First-principles data

PBEsol run on SrCaPd2Al4Si2 (No. 5) finished: E_f = -0.59 eV atom⁻¹
HSE06 run on CsGa6 (No. 221) (remark: doubtful: it includes the strain energy of another functional's geometry) finished: E_f = -0.02 eV atom⁻¹